Simulation summary

## amorphous In-Ga-Zn-O (In:Ga:Zn = 2:1:1), Ga atom (bonded to 4 O; 3.99 Å from the defect) at an O vacancy holding one H (charge +1; as H on metal; the missing O was bonded to 2 In and 1 Ga; nearest metals In at 2.1 Å, In at 2.1 Å, Ga at 2.8 Å, Zn at 3.7 Å and Ga at 3.9 Å)
LAK on r2SCAN geometries results
remark: such values missed their lab check; a learned potential made the glass; includes a lasting rearrangement of the glass
NQCC C_Q for Ga-71: 23.9 MHz

## TiAl (titanium aluminide) (#123), P at a vacancy trap on the Ti sublattice, P next to 7 Ti and 5 Al, one Al atom moved from its own site to a site of Ti, including the vacancy's formation, P taken from P2 gas, removed Ti referred to the pure element
RPBE on rescaled r2SCAN geometries results
remark: not checked against measurements; run without spin, though r2SCAN would give the crystal moments
dissolution energy neglecting zero-point vibrations: -0.98 eV
solution energy with zero-point vibrational energy (ZPVE) evaluated at the r2SCAN level: -0.96 eV

## alpha-quartz silicon dioxide (#154), Ga replacing Si paired with N replacing O, charge 0, spin 1, about C1 symmetry, nucleus: Ga with 3 O at 1.76 to 1.77 Å and 1 N at 2.00 Å, part of the defect, 2.0 Å from the atom with the most spin
DD-PBE0 on HSE06 geometries results
remark: the isotropic part lacks core polarization
A$_{iso}$(⁶⁹Ga): -45.2 MHz
anisotropic part (A∥ − a$_{iso}$)/2 of the ⁶⁹Ga hyperfine interaction: 1.06 MHz

## Li$_5$Sn$_2$ (#166), r2SCAN structure
LAK + Boltzmann transport with a constant mean free path results
remark: the same calculation in r2SCAN missed its lab check
Hall carrier concentration n$_H$ at 295 K (from the magnitude of the mean R$_H$): 2.41 ×10²² cm⁻³
μ$_H$/λ at 295 K (mean free path λ in nm): 1.05 cm² V⁻¹ s⁻¹